Computed values

Formula  Case  Functional  Remark  Result
a-In-Ga-O (In:Ga = 2:1) containing an O_i defect  site forming a peroxide O–O dimer in charge state 0, first O bound to In (2.15 Å) and In (2.15 Å), second to Ga (1.93 Å) and In (2.30 Å)  r2SCAN  a learned potential made the glass; not checked against measurements, and a related check on crystals missed; a single hole may be bound too weakly; one site in one model  (0/−) defect level below the bottom of the conduction band 0.02 eV; (−/2−) defect level below the bottom of the conduction band 0.74 eV; acceptor ionization energy (0/−) 1.51 eV; (−/2−) defect level above the top of the valence band 0.80 eV
In replacing B next to a vacant N site in a free-standing h-BN monolayer  -  HSE06  the conduction band edge is a weakly bound state; such values missed their lab check  donor ionization energy (+/0) 4.12 eV; (0/−) defect level below the bottom of the conduction band 2.21 eV
O-site N dopant in a-InGaZnO4  oxygen position formerly bound to gallium (1.84 Å), zinc (1.96 Å) and indium (2.19 Å)  HSE06  a learned potential made the glass; not checked against measurements, and a related check on crystals missed; the RPA puts such levels lower in energy; one site in one model; includes a lasting rearrangement of the glass  (+/−) defect level below the bottom of the conduction band 0.82 eV
oxygen vacancy in amorphous indium–zinc oxide (In:Zn atomic ratio 2:1)  168-atom supercell, sample 1  DD-PBE0  a learned potential made the glass; not checked against measurements  defect level +2/0 below EC (positive = below the CBM), with each charge state at its minimum-energy site -0.10 eV
O-site Cl dopant in amorphous InGaZnO (In/Ga/Zn = 2/1/2)  oxygen position formerly bound to one zinc (1.98 Å) and two indium atoms (2.08, 2.09 Å)  HSE06 (relaxed in HSE06)  a learned potential made the glass; not checked against measurements; one site in one model; the ion has left its site, so it's more like an interstitial near a neutral vacancy  (+/−) defect level below the bottom of the conduction band -0.42 eV
fluorine incorporated in place of oxygen in an amorphous In-Zn-O network (In-to-Zn ratio of 1 to 1)  site: O, original bonds: O–Zn 1.87 Å, O–Zn 1.95 Å, O–In 2.03 Å  r2SCAN  a learned potential made the glass; not checked against measurements; one site in one model; in a larger cell the conduction band may take its electrons  (+/−) defect level below the bottom of the conduction band -0.63 eV
interstitial O in a non-crystalline In-Ga-Zn mixed oxide (In:Ga:Zn = 3:1:2 by moles of metal)  O_a–O_b peroxo species when q = 0, r(O_a–In) = 2.12, 2.20 Å, r(O_b–Zn) = 2.03 Å, r(O_b–In) = 2.19, 2.27 Å  DD-PBE0  a learned potential made the glass; not checked against measurements, and a related check on crystals missed; one site in one model  (0/2−) defect level below the bottom of the conduction band 1.08 eV; (0/2−) defect level above the top of the valence band 1.94 eV
O-site F dopant in amorphous InGaZnO (In/Ga/Zn = 1/3/6)  O site with bonds of 1.85 Å to Ga, 1.96 and 2.05 Å to Zn and 2.63 Å to In before substitution  HISS  a learned potential made the glass; not checked against measurements; one site in one model  (+/−) defect level below the bottom of the conduction band -0.19 eV